With r2SCAN, we obtain for indium arsenide (InAs) (F-43m) (under uniaxial compression along [111], all other stress components relaxed) (remark: past the first instability in r2SCAN) a lowest normal-mode frequency of a small supercell at 20% compression strain (center-of-mass translations omitted, negative for an unstable mode) of -0.39 THz.
Calculations on Cu3Sn (Pmmn) (D0a structure, axes b < c < a, in shear on (010) along [100], other stresses relaxed) with r2SCAN yield a lowest phonon frequency at 14% shear strain (small-supercell wavevectors, translational modes excluded, negative if imaginary) of 1.72 THz.
Calculations on hafnium boride (HfB2) (P6/mmm) (AlB2 prototype, fully relaxed shear in the (0001)[1-100] slip system) with r2SCAN (remark: past the first instability in r2SCAN) yield a lowest phonon frequency at 24.5% shear strain (small-supercell wavevectors, translational modes excluded, negative if imaginary) of -1.65 THz.
With r2SCAN, we obtain for W (Pm-3n) (A15 phase, pure shear stress on the (001) plane in the [110] direction) (remark: past the first instability in r2SCAN) a lowest phonon frequency at 28% shear strain (small-supercell wavevectors, translational modes excluded, negative if imaginary) of -1.21 THz.